| crystal | symmetry | functional | volume [Å³ per atom] |
|---|---|---|---|
| CsCu$_{3}$STe | Cm | PET-OMAD-S (machine-learned potential) | 29 |
| Sc$_{5}$Sb$_{3}$AsS | Imm2 | MACE-MPA-0 (machine-learned potential) | 23 |
| W$_{5}$Mo$_{7}$ | C2/m | MACE-MPA-0 (machine-learned potential) | 16 |
| Fe5Ni6Cu | Cmmm | EAM (force field) | 11 |
| Ti$_{2}$Co$_{3}$NiSi$_{4}$ | C222 | HSE06 | 12 |
| BaSrAu$_{6}$Ga$_{4}$ | P6/mmm | PET-OMat-S (machine-learned potential) | 22 |
| VRuRh$_{4}$ | P2/m | GGA-PBEsol | 13 |
| TiMnRhGe | F$\bar{4}$3m | PET-OMat-S (machine-learned potential) | 13 |
| Hf4ZrC2N3 | I4mm | PET-OMat-S (machine-learned potential) | 12 |
| Ta2CSb2 | R-3m | r2SCAN+D3(BJ) | 19 |
| Ti$_{3}$InN | C2/m | r²SCAN | 15 |
| LaLu$_{3}$Te$_{2}$SeS | Pm | GGA-PBEsol | 25 |